Crystal & Case & Method & Remark & Result \\
\hline
a free-standing (001) film of 6 cation layers cut from polar orthorhombic (Pca21) HfO2 & polar axis c, with 2 × (OH⁻ added on the positive face and H⁺ added on the negative face) per 26 Å² cell, faces named by its polarization as cut & r2SCAN+rVV10 & not checked against measurements; the film left that phase as it relaxed, and what it became depends on the search & vertical distance from cation layer 1 to cation layer 2, counted from the surface with positive bound charge 2.578 angstrom; vertical distance from cation layer 2 to cation layer 3, counted from the surface with positive bound charge 2.595 angstrom; vertical distance from cation layer 3 to cation layer 4, counted from the surface with positive bound charge 2.594 angstrom; vertical distance from cation layer 4 to cation layer 5, counted from the surface with positive bound charge 2.595 angstrom; vertical distance from cation layer 5 to cation layer 6, counted from the surface with positive bound charge 2.578 angstrom \\
free-standing (010) slab of nonpolar orthorhombic (Pbcn) ZrO2 with 8 cation layers & Miller indices referred to a 5.0 × 5.6 × 5.2 Å cell, clean surface & r2SCAN+rVV10 & not checked against measurements; the Pbcn crystal isn't quite a minimum; the film left that phase as it relaxed, and what it became depends on the search & mean interplanar spacing of cation planes 1 and 2 over both film surfaces, indexed from each surface inwards 2.662 angstrom; mean interplanar spacing of cation planes 2 and 3 over both film surfaces, indexed from each surface inwards 2.651 angstrom; mean interplanar spacing of cation planes 3 and 4 over both film surfaces, indexed from each surface inwards 2.640 angstrom; mean interplanar spacing of cation planes 4 and 5 over both film surfaces, indexed from each surface inwards 2.637 angstrom \\
free-standing (111)-cut slab of Pbca TiO2 (brookite) containing 2 layers of metal atoms & Miller indices referred to a 9.2 × 5.4 × 5.1 Å cell, clean surface & r2SCAN+rVV10 & not checked against measurements & vertical distance from cation layer 1 to cation layer 2, counted from the face where the vacuum level is higher 3.409 angstrom \\
a free-standing (110) film of 8 cation layers cut from cubic (fluorite, Fm-3m) CeO2 & with 2 × (O replaced by 2 F) on each face per 42 Å² cell & r2SCAN+rVV10 & not checked against measurements & mean interplanar spacing of cation planes 1 and 2 over both film surfaces, indexed from each surface inwards 1.937 angstrom; mean interplanar spacing of cation planes 2 and 3 over both film surfaces, indexed from each surface inwards 1.906 angstrom; mean interplanar spacing of cation planes 3 and 4 over both film surfaces, indexed from each surface inwards 1.926 angstrom; mean interplanar spacing of cation planes 4 and 5 over both film surfaces, indexed from each surface inwards 1.913 angstrom \\
free-standing (101) slab of tetragonal (P42/nmc) Hf0.5Zr0.5O2 with 5 cation layers & orientation given in the axes of a 3.6 × 3.6 × 5.2 Å cell, Hf planes alternating with Zr planes, 4 H2O per surface, in-plane cell area 45 Å² & r2SCAN+rVV10 & not checked against measurements; it may have no barrier to the lower form; sensitive to the arrangement of H; only metastable & vertical distance from cation layer 1 to cation layer 2, counted from the face where the vacuum level is higher 2.978 angstrom; vertical distance from cation layer 2 to cation layer 3, counted from the face where the vacuum level is higher 2.958 angstrom; vertical distance from cation layer 3 to cation layer 4, counted from the face where the vacuum level is higher 2.957 angstrom; vertical distance from cation layer 4 to cation layer 5, counted from the face where the vacuum level is higher 2.978 angstrom \\
free-standing wurtzite (P6_3mc) ZnO(10-10) slab with 6 cation layers & cell: 2×1, cell area: 34 Å², HF uptake: 3 per face per cell & r2SCAN+rVV10 & not checked against measurements & mean interplanar spacing of cation planes 1 and 2 over both film surfaces, indexed from each surface inwards 2.857 angstrom; mean interplanar spacing of cation planes 2 and 3 over both film surfaces, indexed from each surface inwards 2.804 angstrom; mean interplanar spacing of cation planes 3 and 4 over both film surfaces, indexed from each surface inwards 2.800 angstrom \\